Computed values

Task: estimate the r2SCAN meta-GGA result for tetragonal ScRh$_{2}$In (I4/mmm).
Answer: density 9.28 g/cm³, energy above competing phases 25 meV/atom, cohesive energy 5.23 eV/atom and states at Fermi level 0.27 per eV per atom

Q: What does r2SCAN meta-GGA give for monoclinic LiHoMgWN$_{4}$ (P2$_{1}$/c)?
A: The static permittivity is 12.

Q: What does r2SCAN meta-GGA give for trigonal RaLa$_{4}$Ti$_{4}$O$_{15}$ (P$\bar{3}$c1) (remark: without LO-TO splitting)?
A: The top optical phonon is 749 cm⁻¹.

Task: estimate the Boltzmann equation in r2SCAN+rVV10, with Au's mass set to 107.9 result for tetragonal AuAlGeTe$_{4}$ (I$\bar{4}$) (temperature: 300, mass of: Au, mass: 107.9).
Answer: mean lattice thermal conductivity at 300 K by the Boltzmann equation in r2SCAN, with one element's mass changed 2.03 W/(m K), lattice thermal conductivity in its best direction at 300 K by the Boltzmann equation in r2SCAN, with one element's mass changed 2.09 W/(m K), lattice thermal conductivity in its worst direction at 300 K by the Boltzmann equation in r2SCAN, with one element's mass changed 1.89 W/(m K), ratio of the best direction's lattice thermal conductivity to the worst's at 300 K by the Boltzmann equation in r2SCAN, with one element's mass changed 1.11, mean lattice thermal conductivity with one isotope of each element at 300 K by the Boltzmann equation in r2SCAN, with one element's mass changed 2.05 W/(m K) and mean width of the phonons, as a share of their frequency, at 300 K by the Boltzmann equation in r2SCAN, with one element's mass changed 1.96 %

Task: estimate the r2SCAN meta-GGA result for the (1 1 2) tetragonal CaCu$_{4}$Cd$_{2}$ surface (I4/mmm).
Answer: surface energy 0.9 J/m²

Task: estimate the DFT (PBEsol) result for tetragonal Zr$_{2}$Mo$_{3}$Tc$_{4}$Pb (P4/mmm).
Answer: volume 17 Å³ per atom

Task: estimate the r2SCAN meta-GGA result for monoclinic PtAl$_{4}$ (C2/m).
Answer: computed band gap 0.0 eV

Task: estimate the r2SCAN meta-GGA result for Zn2MnS3 (Imm2).
Answer: volume 20 Å³ per atom

Q: What does r2SCAN meta-GGA give for monoclinic Tl$_{3}$MoF$_{6}$ (C2/m) (remark: the magnetic order is undecided)?
A: The largest atomic moment is 1.70 μB, the magnetisation is 0.18 T and the lead of parallel spins over the best other order is 0.0 meV per magnetic atom.

Q: What does r2SCAN meta-GGA give for triclinic HgHf$_{2}$Zr$_{3}$Ta$_{2}$O$_{16}$ (P1)?
A: The volume is 11 Å³ per atom.

Task: estimate the DFT (PBEsol) result for trigonal CaAu$_{6}$Bi$_{2}$ (P$\bar{3}$m1).
Answer: computed band gap 0.0 eV

Q: What does r2SCAN meta-GGA give for rhombohedral MgTiNi$_{2}$Bi$_{2}$ (R3m)?
A: The volume is 19 Å³ per atom.

Task: estimate the r2SCAN meta-GGA result for the (1 0 2) alpha-calcium silicon nitride surface.
Answer: surface energy 1.8 J/m²

Task: estimate the r2SCAN meta-GGA result for rhombohedral Fe$_{3}$CoSi$_{4}$ (R3).
Answer: largest atomic moment 1.14 μB, magnetisation 0.43 T, size of the spin polarisation at Fermi level 71 % and lead of parallel spins over the best other order 29 meV per magnetic atom

Task: estimate the r2SCAN meta-GGA result for cubic ordered Zr$_{0.5}$Ti$_{0.5}$Fe$_{2}$ (F$\bar{4}$3m).
Answer: shear modulus 86 GPa and Young's modulus 214 GPa

Q: What does r2SCAN meta-GGA give for the (0001) surface of SnGeTe2 (R-3m)?
A: The surface energy is 0.0 J/m².

Q: What does r2SCAN meta-GGA give for orthorhombic BaHfSe$_{3}$ (Pbca)?
A: The volume is 29 Å³ per atom.

Task: estimate the r2SCAN meta-GGA result for the (10$\bar{1}$1) rhombohedral Tl$_{4}$(TeO$_{3}$)$_{3}$ surface (R3).
Answer: surface energy 0.2 J/m²

Task: estimate the r2SCAN meta-GGA result for Hf2Ta2C2AsP (R3m).
Answer: density 12.18 g/cm³, energy above competing phases 7 meV/atom, cohesive energy 7.28 eV/atom and states at Fermi level 0.051 per eV per atom

Task: estimate the r2SCAN+U result for monoclinic calcium pyrovanadate (Ca$_{2}$V$_{2}$O$_{7}$) (P2$_{1}$/c).
Answer: shear modulus 28 GPa and Young's modulus 75 GPa

Task: estimate the r2SCAN meta-GGA result for Cu2HgTiSe4 (P-42m).
Answer: shear modulus 19 GPa and Young's modulus 47 GPa

Task: estimate the r2SCANh result for rhombohedral CdGa$_{24}$P$_{24}$S (R3m) (without spin polarization).
Answer: volume 20 Å³ per atom

Q: What does r2SCAN+rVV10 give for zavaritskite (bismuth oxyfluoride) (P4/nmm)?
A: The shear modulus is 35 GPa and the Young's modulus is 94 GPa.

Q: What does HSE06 hybrid DFT give for hexagonal ScCrS$_{3}$ (P6$_{3}$22)?
A: The largest atomic moment is 2.73 μB, the magnetisation is 0.00 T and the lead of parallel spins over the best other order is -78 meV per magnetic atom.